Computed values

Task: estimate the RPBE result for PbBi2SnO6 (space group R3, rhombohedral) (under biaxial strain of +2% in the (10-10) plane, other dimensions fixed) (remark: doubtful: the k-points may have missed a band edge, or a crossing of bands).
Answer: CBM effective mass 0.90 m_0

Q: What does DFT-PBEsol give for InCu2 (space group P-3m1, trigonal)?
A: The average volume per atom is 15.3 Å³ per atom.

Task: estimate the PET-OMat-S (machine-learned potential) result for HgAs2O6 (space group P-31m, trigonal) (under biaxial strain of +2.25% in the (0001) plane, other dimensions fixed).
Answer: wavenumber of the lowest-lying optical phonon at the Brillouin zone centre (negative if imaginary) 82.97 cm⁻¹

Q: What does DFT (LDA) give for ordered Nb0.25Ta0.75Co2 (space group P3m1, trigonal)?
A: The heat of formation is -0.30 eV/atom.

Task: estimate the DFT-PBEsol result for Cs2TaNbO6 (space group Pmm2).
Answer: total (electronic + ionic) dielectric constant 21.4

Q: What does PET-OMat-S (machine-learned potential) give for Au4InSb (space group R3, rhombohedral)?
A: The heat of formation is -0.05 eV/atom.

Q: What does revPBE give for In2Ga2NSb3 (space group R3m)?
A: The density of electronic states g(E) within roughly 0.2 eV on either side of the Fermi level is 0.181 states/eV per atom.

Q: What does DFT-PBEsol give for CoNi3Si8 (space group Pm-3m, cubic) ((001) plane strained biaxially by +0.75%)?
A: The average volume per atom is 12.9 Å³ per atom.